monoclinic BaZnOSe (space group Pm, No. 6); GGA-PBE; shortest distance from Zn to its first shell of neighbours: 1.887 Å; longest distance from Zn to its first shell of neighbours: 2.038 Å